Computed values

Formula  Space group  observed  Theory  Remark  Result
Cs2 F6 K1 Lu1  Fm-3m  -  r2SCAN  -  highest vibration at Γ, without the longitudinal shift 499 cm⁻¹
KMn$_2$AuP$_2$  I4mm, tetragonal  -  r2SCAN+rVV10  -  mean electron effective mass 0.34 electron masses
SnI$_2$Cl$_6$  I4/m, tetragonal  -  HSE06  -  calculated least direct gap 1.66 eV
BaMgH2F2  Cmc21  -  r2SCAN+rVV10  -  shear modulus 31.1 GPa; Young's modulus 76.7 GPa
RaSrNb$_2$O$_7$  Cmc2$_1$, orthorhombic  -  r2SCAN  -  volume 15 Å³ per atom
Ru$_2$BeAl  Fm-3m, cubic  -  isotropic Eliashberg theory in PBEsol  -  superconducting temperature by isotropic Eliashberg theory 8.0 K
NiGaGe  Pbam  -  a learned potential, on a structure that the potential relaxed and DFT didn't  -  volume by a learned potential, on a structure that it relaxed and DFT didn't 15.37 Å³ per atom; formation energy by a learned potential, on a structure that it relaxed and DFT didn't -0.134 eV per atom; energy above rivals by a learned potential, on a structure that it relaxed and DFT didn't 201 meV per atom
CsCd$_4$P$_3$  P4/mmm, tetragonal  -  HSE06  -  calculated least direct gap 1.20 eV
LaOsPtSi2  I-4m2  -  r2SCAN+rVV10  -  formation energy -0.9 eV per atom
NO$_2$Cl  P2$_1$, monoclinic  -  optB86b-vdW  -  energy above competing phases 31 meV/atom
CuBe$_2$  Fd-3m, cubic  -  r2SCAN, harmonic  -  lowest optical phonon at Γ (negative if imaginary) by r2SCAN 200 cm⁻¹; highest phonon at Γ without the LO shift by r2SCAN 893 cm⁻¹; lowest phonon among the waves that double the cell (negative if imaginary) by r2SCAN 139 cm⁻¹; most imaginary phonon (negative, or 0 if there is none) by r2SCAN 0 cm⁻¹; top of the phonon spectrum by r2SCAN 893 cm⁻¹; mean phonon frequency by r2SCAN 405 cm⁻¹
Ti$_3$Pd$_5$  P4/mmm, tetragonal  -  r2SCAN  -  calculated band gap 0.0 eV
NaTaN$_2$  R-3m, rhombohedral  -  r2SCAN+rVV10 with independent particles and HSE06's gap, at 589 nm  -  birefringence at 589 nm, if that lies below the direct gap 0.761; refractive index at 589 nm, if that lies below the direct gap 2.97
Na$_3$AlP$_2$  Ibam, orthorhombic  -  r2SCAN+rVV10 with independent particles and r2SCAN+rVV10's gap, where absorption reaches 1 per μm  by direct transitions alone, 0.42 eV above the indirect gap  photon energy at which absorption reaches 1 per μm 2.27 eV
NaLiZnS$_2$  P3m1, trigonal  NaLiZnS2 (P-3m1): density 2.885 g/cm³ (calculated from X-ray cell)  r2SCAN  -  density 2.91 g/cm³; energy above competing phases -14 meV/atom; cohesive energy 3.26 eV/atom
CaMg$_2$Sb$_2$  P-3m1, trigonal  -  r2SCAN, under hydrostatic pressure  -  bulk modulus under hydrostatic pressure 43 GPa